MgCoSiO4 in Pnma was studied in Boltzmann equation in r²SCAN+U, where its relative contribution of phonon coherences to the lattice thermal conductivity at 300 K (BTE, r2SCAN+U) equals 7.04 % and its mean fractional linewidth ⟨Γ/ω⟩ at T = 300 K from the r2SCAN+U phonon Boltzmann equation equals 1.63 %.

γ-Fe<sub>2</sub>WO<sub>6</sub> was studied in Boltzmann equation in r²SCAN+U, where its relative contribution of phonon coherences to the lattice thermal conductivity at 300 K (BTE, r2SCAN+U) equals 13.48 % and its mean fractional linewidth ⟨Γ/ω⟩ at T = 300 K from the r2SCAN+U phonon Boltzmann equation equals 2.60 %.

Within Boltzmann equation in r²SCAN+U, Li<sub>4</sub>Zn(PO<sub>4</sub>)<sub>2</sub> in P2<sub>1</sub>/c, #14 is found to have a relative contribution of phonon coherences to the lattice thermal conductivity at 300 K (BTE, r2SCAN+U) of 8.00 % and a mean phonon Γ/ω (r2SCAN+U, 300 K) of 2.0 %.

sarcopside-type Ni<sub>3</sub>(PO<sub>4</sub>)<sub>2</sub> was studied in Boltzmann equation in r²SCAN+U, where its relative contribution of phonon coherences to the lattice thermal conductivity at 300 K (BTE, r2SCAN+U) equals 3.91 % and its mean fractional linewidth ⟨Γ/ω⟩ at T = 300 K from the r2SCAN+U phonon Boltzmann equation equals 1.46 %.

the copper magnesium oxide Cu<sub>5</sub>MgO<sub>8</sub> in I-4m2, #119 was studied in Boltzmann equation in r²SCAN+U, where its relative contribution of phonon coherences to the lattice thermal conductivity at 300 K (BTE, r2SCAN+U) equals 2.61 % and its mean phonon Γ/ω (r2SCAN+U, 300 K) equals 1.2 %.

Within Boltzmann equation in r²SCAN+U, the terbium nickel manganese oxide Tb<sub>2</sub>NiMnO<sub>6</sub> in P2<sub>1</sub>/c, #14 is found to have a relative contribution of phonon coherences to the lattice thermal conductivity at 300 K (BTE, r2SCAN+U) of 5.00 % and a mean fractional linewidth ⟨Γ/ω⟩ at T = 300 K from the r2SCAN+U phonon Boltzmann equation of 1.70 %.

Within Boltzmann equation in r²SCAN+U, Li5Ti2V3O10 in P-1 is found to have a relative contribution of phonon coherences to the lattice thermal conductivity at 300 K (BTE, r2SCAN+U) of 10.93 % and a mean phonon Γ/ω (r2SCAN+U, 300 K) of 2.7 %.

the sodium manganese oxide Na<sub>2</sub>Mn<sub>3</sub>O<sub>7</sub> in P-1, #2 was studied in Boltzmann equation in r²SCAN+U, where its relative contribution of phonon coherences to the lattice thermal conductivity at 300 K (BTE, r2SCAN+U) equals 7.00 % and its mean fractional linewidth ⟨Γ/ω⟩ at T = 300 K from the r2SCAN+U phonon Boltzmann equation equals 1.40 %.

the copper iron oxide CuFeO<sub>3</sub> in R-3, #148 was studied in Boltzmann equation in r²SCAN+U, where its relative contribution of phonon coherences to the lattice thermal conductivity at 300 K (BTE, r2SCAN+U) equals 2.21 % and its mean fractional linewidth ⟨Γ/ω⟩ at T = 300 K from the r2SCAN+U phonon Boltzmann equation equals 1.39 %.

Within Boltzmann equation in r²SCAN+U, the mercury tungsten oxide Hg<sub>2</sub>W<sub>3</sub>O<sub>8</sub> in P6<sub>3</sub>mc, #186 is found to have a relative contribution of phonon coherences to the lattice thermal conductivity at 300 K (BTE, r2SCAN+U) of 14.57 %, a ratio of maximum to minimum directional lattice thermal conductivity at 300 K from the Boltzmann transport equation with r2SCAN+U of 1.29, a smallest principal value of the lattice thermal conductivity tensor at 300 K from the Boltzmann transport equation with r²SCAN+U of 1.77 W m⁻¹ K⁻¹, a mean fractional linewidth ⟨Γ/ω⟩ at T = 300 K from the r2SCAN+U phonon Boltzmann equation of 2.34 % and a κ<sub>l</sub>,avg at T = 300 K from r²SCAN+U of 2.10 W m⁻¹ K⁻¹.

Within Boltzmann equation in r²SCAN+U, monoclinic NaNiO<sub>2</sub> is found to have a relative contribution of phonon coherences to the lattice thermal conductivity at 300 K (BTE, r2SCAN+U) of 1.23 % and a mean fractional linewidth ⟨Γ/ω⟩ at T = 300 K from the r2SCAN+U phonon Boltzmann equation of 1.59 %.

Within Boltzmann equation in r²SCAN+U, BiNiO(AsO<sub>4</sub>) in P-1, #2 is found to have a relative contribution of phonon coherences to the lattice thermal conductivity at 300 K (BTE, r2SCAN+U) of 4.91 % and a mean phonon Γ/ω (r2SCAN+U, 300 K) of 1.9 %.

Within Boltzmann equation in r²SCAN+U, the strontium tin nitride Sr<sub>4</sub>SnN<sub>4</sub> in P-1, #2 is found to have a relative contribution of phonon coherences to the lattice thermal conductivity at 300 K (BTE, r2SCAN+U) of 13.03 %, a ratio of maximum to minimum directional lattice thermal conductivity at 300 K from the Boltzmann transport equation with r2SCAN+U of 1.30, a smallest principal value of the lattice thermal conductivity tensor at 300 K from the Boltzmann transport equation with r²SCAN+U of 2.45 W m⁻¹ K⁻¹, a mean fractional linewidth ⟨Γ/ω⟩ at T = 300 K from the r2SCAN+U phonon Boltzmann equation of 2.97 % and a directionally averaged κ<sub>L</sub> at 300 K (BTE, r2SCAN+U) of 2.73 W m⁻¹ K⁻¹.

Within Boltzmann equation in r²SCAN+U, Fe2B2O5 in P-1 is found to have a relative contribution of phonon coherences to the lattice thermal conductivity at 300 K (BTE, r2SCAN+U) of 13.11 % and a mean fractional linewidth ⟨Γ/ω⟩ at T = 300 K from the r2SCAN+U phonon Boltzmann equation of 3.34 %.

the copper niobium oxide CuNb<sub>2</sub>O<sub>6</sub> in Pbcn, #60 was studied in Boltzmann equation in r²SCAN+U, where its relative contribution of phonon coherences to the lattice thermal conductivity at 300 K (BTE, r2SCAN+U) equals 14.41 % and its mean fractional linewidth ⟨Γ/ω⟩ at T = 300 K from the r2SCAN+U phonon Boltzmann equation equals 1.99 %.